At the DFT-HSE06 level, a vacancy–Ca defect pair (V_O–Ca_Zr) in monoclinic zirconium oxide (lowest formation energy configuration for each q) (remark: the supercell may bias an open shell's anisotropy; not checked against measurements) shows a dE_f/dε_∥ ((001) biaxial strain, tension positive, charge state -1, E_F = E_VBM) of -103 meV/% and a strain derivative of the defect formation energy under uniaxial tension along [100], charge state -1, Fermi level at the VBM of -70 meV/%.
According to DFT-HSE06, a N–N defect pair (N_C–N_C) in diamond (carbon) (charge +1, spin 1/2, about D3d symmetry, nucleus: C with 4 C at 1.53 to 1.54 Å, 2.37 Å from the atom with the most spin, mean of 6 alike) has a carbon-13 contact hyperfine coupling of 12.6 MHz, a dipolar ¹³C hyperfine coupling constant T (A∥ = a_iso + 2T) of 2.21 MHz, a ∫(ρ↑ − ρ↓) dV over the atom's Voronoi cell of 0.015 electrons, a s-orbital spin population in the atom's PAW sphere of 0.002 electrons and a p contribution to the site's PAW-sphere spin magnetisation of 0.009 electrons.
According to r2SCAN on HSE06 geometries, a Cr dopant on a Sn site in rutile stannic oxide (charge -1, spin 3/2, about D2h symmetry, nucleus: O with 1 Cr at 2.02 Å and 2 Sn at 2.04 Å, 2.02 Å from the atom with the most spin, mean of 2 alike) (remark: in a test radical the isotropic part was over 25% off the all-electron value) has an isotropic hyperfine parameter a for ¹⁷O of 2.02 MHz and an anisotropic part b of the ¹⁷O hyperfine interaction (A∥ = a_iso + 2b) of -0.92 MHz.
According to DD-RSH-CAM, a Be dopant on a La site in rhombohedral lanthanum aluminum oxide (remark: a charge may not be stable; this method missed its lab check on levels) has a luminescence band width at 300 K for capture of an electron by the defect with charge 0 of 0.76 eV.
According to DFT-PBEsol, rutile TiO₂ codoped with 1 Be_Ti and 1 W_Ti per 16 f.u. (lowest-energy arrangement identified, zero stress, space group P1, ideal rutile cell setting with a ≤ b) (remark: the same calculation in PBEsol on the r2SCAN+rVV10 structure missed its lab check; the rutile cell is partly reconstructed; the rutile cell can't hold a distortion that may lower it) has a clamped-ion permittivity ε_∞,a of 6.75, a high-frequency dielectric constant along b of 6.83 and a clamped-ion dielectric constant in the c direction of 7.80.
According to RPBE, H diffusion along the Σ7 (0001) twist grain boundary in hcp Ru (remark: the same calculation in r2SCAN missed its lab check) has an activation energy Q for diffusion parallel to [31̄2̄0], incl. any defect formation of 0.56 eV, an activation energy Q for diffusion parallel to [1̄54̄0], incl. any defect formation of 0.56 eV, a change in diffusion activation energy from bulk to boundary (direction of lowest activation energy) of 0.07 eV and an activation enthalpy of s·δ·D_gb relative to volume diffusion, lowest-energy direction of -0.12 eV.
At the ωB97M-V/SMD//B3LYP-D4 level, the aqueous oxidation of the Si-Sb bond of Si(OH)3-SbH2 (a cluster model of antimony-doped silicon) by peracetic acid (3 extra explicit waters, c(etchant) = 1 mol/L, oxidation in one step) (remark: this method missed its lab check) shows a gas-phase electronic energy term in the Gibbs free energy barrier ΔG‡ at 25 °C of 17.2 kJ mol⁻¹, an implicit solvation term in ΔG‡ (25 °C) of -1.5 kJ mol⁻¹, a ZPE contribution to ΔG‡ at 25 °C of 1.0 kJ mol⁻¹, a thermal enthalpy term in the activation free energy at 25 °C of -2.6 kJ mol⁻¹ and a contribution of the entropy of activation to ΔG‡ at 25 °C (−TΔS‡) of 59.9 kJ mol⁻¹.
According to rev-vdW-DF2, gaseous Fe(C10H16N)2 (C10H16N has SMILES CC(C)(C)NCc1ccc[cH-]1) (from the P21 structure with 2 formula units per primitive unit cell) has a dipole moment μ of 0.42 D and a mean Fe-C bond length of 2.041 Å.
At the r2SCAN+rVV10 level, the reaction Zn-O + NH3 → Zn-NH2 + H-O of one molecule with one Zn-O bond in a-InGaZnO₄ (at one 1.97 Å bond picked for a low transition state, with the attacked Zn bonded to 5 O, and the leaving O to 2 Zn, 1 Ga and 1 In at angles of 91°, 104° and 148° to the bond) (remark: this method missed its lab check on reaction energies; a learned potential made the glass; other bonds change too; the search is unsure in glasses with a metal; the attacked bond doesn't fully break; includes a lasting rearrangement of the glass) shows a reaction energy ΔE referenced to the isolated molecule and the bare glass, negative if favorable of -0.32 eV.
According to r2SCAN+rVV10, the reaction N-H* + ZrCp(NMe2)3 → N-Zr(C5H5)(NMe2)2* + HNMe2 (first ligand exchange) on TiN(111) with a full monolayer of NH in the next-layer N positions (0.93 nm² simulation cell) (remark: not checked against measurements; includes a rearrangement after desorption) has a desorption energy of the gaseous product of -0.95 eV.
At the r2SCAN+rVV10 level, a shorted capacitor of wurtzite AlN (0001) between Ti-ended TiN(111) electrodes (8 cation planes thick, rock-salt TiN strained to fit the film, abrupt single-domain model, with 1/3 N added for each outermost cation at its top interface, polarized toward the top interface, at the interface that the polarization points toward) (remark: not checked against measurements) shows a density of atomic contacts across the interface between film-side N and electrode-side Ti of 12.0 per nm², a min. contact length (film N to electrode Ti) of 1.98 Å, an average N(film)–Ti(electrode) contact distance of 1.99 Å, a density of atomic contacts across the interface between film-side Al and electrode-side Ti of 36.0 per nm², a min. contact length (film Al to electrode Ti) of 3.31 Å and an average Al(film)–Ti(electrode) contact distance of 3.33 Å.
At the BEEF-vdW on rescaled rev-vdW-DF2 geometries level, Ir on one top-plane Si site of the Si-terminated hexagonal MoSi₂(101̄1) surface (remark: the same calculation in rev-vdW-DF2 missed its lab check on pure metals; metastable, as a structure with a displaced host atom lies lower) shows an Ir-for-Si substitution energy vs. solid iridium and silicon of 1.22 eV and an energy of segregation from the corresponding site 4.5 Å deep to this site (negative if favorable) of -0.59 eV.
According to r2SCAN+rVV10, isolated Rh atom on substrate-free 1T-ZrS₂ single layer with a cross-layer S vacancy pair on nearest-neighbour top and bottom sites (at its most stable site) has a magnitude of z relative to the sheet midplane of 1.12 Å, a Bader charge on the Rh atom of -0.91 e, a minimum Rh–S separation of 2.42 Å and a minimum Rh–Zr separation of 2.54 Å.
At the DFT (LDA) level, wurtzite AlN alloyed with Mg and Zr at 16.7% and 16.7% of the cation sites, respectively ((0001) thin film, in-plane biaxial strain -2%, one Al₃₂Mg₈Zr₈N₄₈ quasirandom supercell, homogeneous ferroelectric switching along the path through the planar h-BN-like configuration) (remark: the same calculation in r2SCAN+rVV10 missed its lab check; real films switch at far lower fields) shows an intrinsic switching field from the maximum slope of the energy path, forward of 30.7 MV/cm and an intrinsic coercive field for backward switching, from the steepest slope of the energy path of 29.9 MV/cm.
According to r2SCAN on HSE06 geometries, F on O's site next to Y on Hf's site in monoclinic HfO2 (P21/c) (charge +1, spin 1/2, on the O site with 3 Hf at a mean 2.08 Å, about C1 symmetry, nucleus: Hf with 7 O at 2.04 to 2.24 Å, 2.15 Å from the atom with the most spin) (remark: the isotropic part lacks core polarization) has a Hf-177 isotropic HFCC of -15.8 MHz and an axial part (A∥ − A_iso)/2 of the ¹⁷⁷Hf hyperfine tensor of -0.66 MHz.
At the DFT-HSE06 level, a vacancy on the Sc sublattice in cubic scandium(III) oxide (Ia3̄) (on Sc bonded to 6 O at 2.12 Å on average, magnetization 1 μB per cell at charge -2 and 0 μB per cell at charge -3) (remark: one charge is never the lowest (negative U); the carrier changes its orbital on the way; such barriers missed their lab check, and real ones can be far lower) shows an electron capture barrier E_b (classical, CCD, initial charge state q = -2) of 1.57 eV, an electron capture barrier from Marcus theory (initial charge state -2) of 1.95 eV and a ΔE_b for h⁺ capture (Marcus), initial charge state -3 of 0.02 eV.
According to ωB97X-D3(BJ), the reactant complex of the gas-phase oxidative addition Ru(CH3)Cp(CO) + H2O → RuH(CH3)Cp(OH)(CO) (singlet) has an oxygen–hydrogen distance for the bond that the reaction cleaves of 0.97 Å, a Mayer bond order (MBO) of the O–H bond cleaved during the reaction of 0.95, a distance between the Ru and O atoms that become bonded in the reaction of 2.21 Å, a Mayer bond order (MBO) of the Ru–O bond created during the reaction of 0.34, a distance between the Ru and H atoms that become bonded in the reaction of 2.59 Å and a Mayer bond order (MBO) of the Ru–H bond created during the reaction of 0.03.
According to ωB97M-V/SMD//B3LYP-D4, OH⁻ attack on cluster-modeled low-k organosilicate (Si(CH₃)(OH)₂-OSiH₃) in water with Si-O bond rupture (2 additional explicit H₂O, etchant at 1 mol L⁻¹, associative reaction path) (remark: this method missed its lab check; the change with temperature is unreliable) has an effective activation Gibbs energy at 80 °C (maximum rise above the lowest preceding minimum, reactants included) of 55.7 kJ mol⁻¹ and a per-bond log10 TST rate (rate in s⁻¹) for 1 M etchant at T = 80 °C of 4.6.
At the HSE06-D3(BJ)//r2SCAN+rVV10 level, the reaction In-O-H* + SiCl4 → In-O-SiCl3* + HCl (next cycle's ligand exchange; following O-H* + InMe3 → O-InMe2* + CH4 and then O-InMe2* + H2O → O-InMe(OH)* + CH4 and then O-InMe(OH)* + H2O → O-In(OH)2* + CH4; the grafted In is bonded to one O and one OH of the surface) on α-cristobalite SiO2(101) with 4.9 single silanols per nm² (1.63 nm² cell) (remark: not checked against measurements; other bonds change too; the starting surface has a lower form) shows a net energy change from isolated reactants to isolated products of -0.53 eV, a reaction energy ΔE_r before product desorption, referenced to the separated reactants of -1.01 eV and a desorption energy of the gas-phase product of 0.47 eV.
At the DFT-r2SCAN level, an O atom (bonded to 3 In and 1 Ga; 2.71 Å from the defect) at interstitial H (charge -1; as H on metal; nearest metals Ga at 1.6 Å, In at 2.0 Å, Zn at 3.0 Å, Ga at 3.1 Å and In at 3.5 Å) in amorphous indium gallium zinc oxide with an atomic ratio of In:Ga:Zn = 2:3:1 (remark: such values missed their lab check; a learned potential made the glass; usually not the lowest form at this charge; includes a lasting rearrangement of the glass) shows a ¹⁷O quadrupolar coupling constant C_Q of -2.63 MHz and an asymmetry parameter η of the electric field gradient tensor of 0.81.
According to DFT-HSE06, O on N's site next to S on N's site in BN (F-43m) (charge +1, spin 1/2, about Cs symmetry, nucleus: O with 3 B at 1.54 to 1.55 Å, part of the defect, 2.11 Å from the atom with the most spin) (remark: this charge is never the stable one) has a p contribution to the site's PAW-sphere spin magnetisation of 0.043 electrons.
According to r2SCAN+rVV10, one Bi atom adsorbed on clean p(2×2)-reconstructed Ge(100) with asymmetric dimers (adsorption only, no surface reaction) (remark: this method missed its lab check; may include a change of the surface itself) has an energy required to remove the adatom from the surface to vacuum as a free atom of 2.35 eV.
At the DFT-r2SCAN level, a S dopant on a Si site in 4H-carborundum (P6₃mc) (4H polytype, charge -2, C1 symmetry, atom: the defect's S, with 2 C as neighbours) shows a C-S-C angle of 119 °.
At the DFT-r2SCAN level, an O atom (neighbours In at 2.09 Å (which has 4 O), In at 2.10 Å (5 O), In at 2.14 Å (6 O); 2.94 Å from the defect) at an O vacancy with one H 3.3 Å away (charge 0; as H on metal; the missing O was bonded to 1 Ga and 3 Zn; the metals nearest to the vacant site are Ga at 1.7 Å, In at 1.9 Å, Zn at 2.2 Å, Ga at 3.3 Å and In at 3.8 Å) in amorphous indium gallium zinc oxide with an atomic ratio of In:Ga:Zn = 3:2:1 (remark: a learned potential made the glass; this form is never the stable one in HSE06) shows a s-orbital spin population in the atom's PAW sphere of 0.007 electrons and a p spin population ρ_p inside the atom's PAW sphere of 0.063 electrons.
According to PBEsol on HSE06 geometries, N on O's site next to Si on Hf's site in HfSiO4 (I41/amd) (charge -2, spin 1/2, about C1 symmetry, nucleus: O with 1 Si at 1.59 Å and 1 Hf at 2.07 Å, 2.81 Å from the atom with the most spin) has an isotropic hyperfine parameter a for ¹⁷O of -50.3 MHz, an anisotropic part b of the ¹⁷O hyperfine interaction (A∥ = a_iso + 2b) of -4.06 MHz, a ¹⁷O quadrupole coupling constant of -2.50 MHz and a ∫(ρ↑ − ρ↓) dV over the atom's Voronoi cell of 0.049 electrons.
At the LAK on r2SCAN geometries level, F-43m GaSb containing 5.5×10²⁰ cm⁻³ of Se_Sb defects (3.12% of Sb sites) (without spin-orbit coupling, r2SCAN+rVV10 cell size and shape kept as before doping, periodically spaced neutral dopants) (remark: not checked against measurements) shows an E_F relative to the CB edge (undoped host, rigid bands, equal number of added electrons) of 0.464 eV and a DOS at the Fermi level in the rigid-band approximation (undoped host, same electron density) of 3.2e+21 per eV per cm³.
According to ωB97X-D3(BJ), the transition state of the gas-phase abstraction Cu(hfac)(cod) + H → Cu(cyclo[CH2CH2CHCHCH2CHCHCH])(hfac) + H2 (doublet path; cod: 1,5-cyclooctadiene, hfac: hexafluoroacetylacetonate) has a magnitude of the imaginary vibrational frequency of 1434 cm-1, a total Hirshfeld charge of the reactant 1 fragment of 0.02 e and an integrated spin density on the atoms of reactant 1 of 0.49.
At the LAK on r2SCAN geometries level, a Zn atom (bonded to 4 O; 3.78 Å from the defect) at an O vacancy holding two H (charge 0; as two H on metals; the missing O was bonded to 3 In and 1 Zn; nearest metals In at 2.0 Å, Zn at 2.3 Å, In at 2.5 Å, In at 2.5 Å and Zn at 2.6 Å) in amorphous In-Ga-Zn oxide (In:Ga:Zn = 2:1:3) (remark: such values missed their lab check; a learned potential made the glass) shows a ⁶⁷Zn NMR quadrupolar coupling parameter C_Q of -17.3 MHz.
According to optB88-vdW//rev-vdW-DF2, the reaction SiCl3CH3* → SiCl2CH3* + Cl* on Ni/Si-terminated NiSi(010) (axes b < a < c) (remark: the same calculation in rev-vdW-DF2 missed its lab check) has a reaction barrier measured from the adsorbed reactant of 0.87 eV and a transition-state energy relative to the gas-phase reactant of 0.34 eV.
According to PBE0-D3(BJ)//ωB97X-D3(BJ), the gas-phase formation of TaH₄Br and SiH₃Br from TaH₃Br₂ and SiH₄ via ligand exchange (remark: not checked against measurements) has an enthalpy change from reactants to products at 298 K of 123.2 kJ mol⁻¹.
At the CCSD(T)//ωB97X-D3(BJ) level, the gas-phase dissociation TaCl4(NH2) → TaCl4 + NH2 (remark: not checked against measurements) shows a dissociation energy at 0 K of 3.67 eV.
At the DFT (LDA) level, orthorhombic antipolar HfO₂ (space group No. 61, Pbca) containing silver on 6.25% of its cation sites and charge-balancing oxygen vacancies on 4.69% of its O sites (fully relaxed Hf₃₀Ag₂O₆₁ supercell, one special quasi-random structure) (remark: not checked against measurements) shows a relative energy with respect to the ferroelectric Pca2_1 phase of -12.3 meV per formula unit.